DFT results

LaFeAl4(001) surface (space group #51), 6.9 Å film by GGA-PBEsol => workfunction 3.19 eV